Crystal & Space group & Case & Theory & γ$_{surf}$ [J/m²] \\
\hline
AgCrS2 & R3m & (11-20) surface, 5.2 Å film & SevenNet-0 (machine-learned potential) & 0.51 \\